Calculated properties

- gaseous MoO2EtCl⁻, doublet, anion of: chloro(ethyl)dioxomolybdenum: ωB97X-D3(BJ) O-Mo-O bond angle 120 deg